Ga on Hf's site near the interface of amorphous HfO2 on amorphous InGaZn4O7, 1.2 Å into the amorphous HfO2 from interface 2, at a site bonded to 6 O by TASK (remark: one site in one model; a metastable level in HSE06; not converged with the cell's size; the same calculation in HSE06 missed its lab check) -> defect level (0/-1) above EV of a-InGaZn4O7 0.26 eV